First-principles data

When WBr* dissociation to W* + Br* on Si-terminated tetragonal WSi2(112) at a preadsorbed Si density of 14.5 nm⁻² (cell cross-section 1.24 nm^2) is calculated with optB88-vdW//rev-vdW-DF2 (remark: this method puts whole depositions too far uphill; the surface itself rearranges; the layer rearranges into a lower form than its reference; an adsorbed state may be short-lived; the search may have missed a lower arrangement of the layer), the reaction energy (each species adsorbed separately) is 0.19 eV.